According to MACE-MPA-0 (machine-learned potential), monoclinic Ni-Cu-Ag-Al compound NiCu2AgAl [Pm, monoclinic] has a formation energy of 0.1 eV per atom. According to PET-OMat-S (machine-learned potential), orthorhombic ordered Mg0.5Hg0.5S [Pna2_1, orthorhombic] has a formation energy of -0.8 eV per atom. At the vdW-DF level, rhombohedral strontium gold silicide (SrAu6Si) [R-3m, rhombohedral] (remark: doubtful: it includes the strain energy of another functional's geometry) shows a formation energy of -0.2 eV per atom. According to DFT-PBEsol, monoclinic Au-Ag-Ga compound Au2Ag2Ga [C2/c, monoclinic] has a formation energy of -0.1 eV per atom. At the DFT-PBEsol level, PbZrO3 [R3c] shows a formation energy of -2.6 eV per atom. According to DFT (r2SCAN), hexagonal Sc-Pd-Cu-Zn compound Sc3PdCu2Zn3 [P-62m, hexagonal] (remark: doubtful: it includes the strain energy of another functional's geometry) has a formation energy of -0.4 eV per atom. At the PET-MAD-S 1.6 (machine-learned potential) level, orthorhombic Mg-Zr-Sc compound Mg3Zr3Sc [Cmcm, orthorhombic] shows a formation energy of 0.0 eV per atom. According to hybrid DFT (HSE06), rhombohedral Mg-Sc-Hf compound MgSc2Hf [R-3m, rhombohedral] (remark: doubtful: it includes the strain energy of another functional's geometry) has a formation energy of 0.0 eV per atom.